First-principles data

- ScTaAl2 in P4/mmm: r2SCAN magnitude of m$_s$(Sc) with SOC 0.37 μ_B
- HfTiZnAl in P4mm: r2SCAN real part of the dielectric function at 633 nm -0.07, ε$_2$ at 633 nm 19
- Mn2O3Br in Pnma: r2SCAN+U shifted to the HSE06 gap calculated energy difference ΔE (absorption onset minus band gap) 0.25 eV, absorption threshold for vertical transitions at α = 10 μm⁻¹ 2.95 eV, direct contribution to the absorption coefficient at 589 nm 2.8 per μm, ideal solar cell efficiency for a 0.5 μm thick absorber with direct absorption only 22.3 %
- KNi(CO$_3$)$_2$ in R$\bar{3}$: r2SCAN+U main component V$_{zz}$ of the EFG tensor at K -3.58 ×10²¹ V/m², asymmetry parameter η of the K EFG tensor 0.00, absolute value of the nuclear quadrupole coupling constant of potassium 5.21 MHz, highest ν$_{NQR}$(K) 2.61 MHz, main component V$_{zz}$ of the EFG tensor at Ni 0.06 ×10²¹ V/m², asymmetry parameter η of the Ni EFG tensor 0.00